H/Si(100)-(2×1) (1 H per dimer atom, then H → Cl at 5.1 nm⁻²), recoil ejection of Cl from the surface, kick along the outward normal to the Cl atom, which has 1 Cl-Si bond to the surface and is outermost, 1.18 nm² cell at 0 K | HSE06 on r²SCAN geometries (remark: the same calculation in r2SCAN missed its lab check on differences between elements' cohesive energies) | energy cost of removing a neutral chlorine atom with all atomic positions fixed: 4.09 eV